Task: estimate the HISS result for an O vacancy near the interface of amorphous HfO2 on monolayer WS2 (1.6 Å into the amorphous HfO2 from interface 2, at a site bonded to 3 Hf) (remark: one site in one model; shallow levels aren't counted; the defect moves or rebonds away from this site; a lower structure may be missing).
Answer: stable charge state q for all Fermi levels in the gap of the WS₂ monolayer 2 e

Q: What does one-shot HSE06 on r2SCAN+rVV10 orbitals and geometries give for an isolated slab with 6 metal-atom layers built from bulk P42/nmc HfO₂ in the (001) orientation (indexing cell: 3.6 × 3.6 × 5.2 Å, surface substitution: O → 2 Cl, count on each face: 1 per 25 Å² cell) (remark: not checked against measurements; it may have no barrier to the lower form; only metastable; the k-mesh can miss a band edge)?
A: The electron affinity from the bulk CBM, averaged over both surfaces is 3.62 eV.

Task: estimate the r2SCAN on HSE06 geometries result for vanadium replacing zinc in wurtzite ZnO (P6₃mc, no. 186) (charge +1, spin 1, about C3v symmetry, nucleus: O with 1 V at 1.91 Å and 3 Zn at 2.02 to 2.04 Å, 1.91 Å from the atom with the most spin, mean of 3 alike) (remark: in a test radical the isotropic part was over 25% off the all-electron value).
Answer: ¹⁷O Fermi contact term 0.16 MHz and ¹⁷O anisotropic HFCC A_aniso (A∥ = A_iso + 2A_aniso) 1.96 MHz

Q: What does detailed balance with unit sticking on optB88-vdW//rev-vdW-DF2 give for Al(CH3CH(CH2)CH3)2Cl adsorbed on Al/Cu-terminated θ-CuAl2(101) (remark: the same calculation in rev-vdW-DF2 missed its lab check on binding energies)?
A: The log10(kd/s⁻¹) for desorption at 200 °C is 1.1, the log10(kd/s⁻¹) for desorption at 300 °C is 4.0 and the log10(kd/s⁻¹) for desorption at 400 °C is 6.1.

Task: estimate the ωB97M-V//r2SCAN+rVV10 result for the reaction Hf(OCH3)* + 3 F* → HfF3(OCH3)(g) at the added Hf atom (originally bonded to 6 F) on HfF₄ (100) with one HfF₄ unit added (simulation cell with a 1.52 nm² cross-section parallel to the surface) (remark: not checked against measurements).
Answer: E_des of the etch product 2.54 eV

Q: What does PBEsol ΔSCF on r2SCAN+rVV10 geometries give for a C atom (in a molecule with no bond to the surface; bonded to 3 H and C; one of 3 alike) of intact adsorbed GaEt3 on CoSi₂(111) without adsorbates, its outer trilayer consisting of one Co plane between two Si planes (0.91 nm⁻² coverage) (remark: its lab check passed, but had no case like this; at best metastable, as a reacted form is lower)?
A: The C 1s binding energy (referenced to the Fermi level, calibrated to one measured line) is 283.52 eV.

Q: What does CCSD(T)//ωB97X-D3(BJ) give for the ligand-exchange pathway from GeH₃Cl + BH₃ to GeH₄ + BH₂Cl in the gas phase (remark: not checked against measurements; its basis overbinds saddles with such heavy atoms, so the barrier is probably too low)?
A: The activation enthalpy ΔH‡ at 298 K for the singlet pathway from isolated reactants is 48.7 kJ/mol.

Task: estimate the r²SCAN result for an unsupported (100) film with a thickness of 0.9 nm, made of hafnium nitride (HfN) (Fm3̄m, no. 225) (at 300 K, for charge transport in the [011] direction in a slab of 4 atomic planes) (remark: not checked against measurements).
Answer: ballistic conductance per unit width G/W 13.0 G₀/nm, ballistic conductance per unit area 1.12 ×10¹⁵ S/m², ballistic conductance per unit area normalised by its bulk value 0.967 and bulk-normalized conductivity (CRTA, same τ as bulk) 0.727